Zn₄Pb₃GeO₈, ultrathin sheet by PBE (remark: doubtful) => ionization energy 4.10 eV
delafossite CuInO₂(11-20) surface (R-3m), 6.7 Å slab by LDA+U => ionization energy 5.38 eV
tetragonal SiS₂(110) surface (I-42d), 13.6 Å slab by HSEsol => ionization energy 7.51 eV
ordered In₀.₅Ga₀.₅Te(11-20) surface (R-3m), 4.2 Å slab by PBE => ionization energy 5.11 eV